Formula, Symmetry, Case, Functional, Remark, Result
AgTeCl5F, "I4mm, #107", -, r2SCAN meta-GGA, doubtful: the cell and its end members may not have kept one structure, energy of mixing from AgTeF6 and AgTeCl6 in the Fm-3m structure 5.341 meV/atom
Mg-Y-Sc-Zn compound MgYSc2Zn4, "R-3m, #166", "(10-10) surface plane, film thickness 5.4 Å", r2SCAN meta-GGA, -, density of states within about 0.2 eV of the Fermi level 0.773 states/eV per atom
SrAu2SnSe2S2, C2, -, DFT (PBEsol), -, mean distance from Se to its 2 nearest neighbours 2.509 Å; mean distance from S to its 2 nearest neighbours 2.384 Å
Sc-Ir-Rh compound ScIrRh6, "Fm-3m, #225", "neutral iridium antisite on the rhodium site, pure-element reservoirs, 32-atom supercell", OFR2, doubtful: it includes the strain energy of another functional's geometry, formation energy -0.06 eV
Ba2HfOS3(010), "Immm, #71", film thickness 7.5 Å, HSEsol, -, calculated band gap 1.97 eV
ordered Hf0.25Zr0.75, "Pmm2, #25", "neutral carbon interstitial defect, 32-atom supercell, Zr-rich conditions", r2SCAN+SOC, doubtful: it includes the strain energy of another functional's geometry, formation energy -2.04 eV
alpha-Si3N4, "P31c, #159", "gold-on-silicon substitution (site 2 of 2), 1/12 substitution", PBEsol+SOC, doubtful, "net spin moment of the cell 0.482 μB; largest spin moment on one atom 0.092 μB; largest orbital moment on one atom, in size 0.081 μB"
SrBeSbH, P3m1, "neutral Sr vacancy, 72-atom cell, from the pure elements", optB88-vdW, doubtful: it includes the strain energy of another functional's geometry, formation energy 4.68 eV
Sc2Fe2CSn2, "C2/m, #12", -, PET-OMat-S (machine-learned potential), -, volume 16.9 Å³ per atom
VRh, P4/mmm, "Fe substituting for V, 1 in 16", SevenNet-l3i5 (machine-learned potential), -, substitution energy 0.02 eV
RhNbSe2Te2, "Pm, #6", "2D form, 1-layer", DFT-LDA, doubtful, ionization potential 5.32 eV
Pd-Ag-Zn compound PdAgZn2, "P4/mmm, #123", "(110) surface plane, film thickness 8.0 Å", HSE06 hybrid DFT, doubtful, density of states within about 0.2 eV of the Fermi level 0.262 states/eV per atom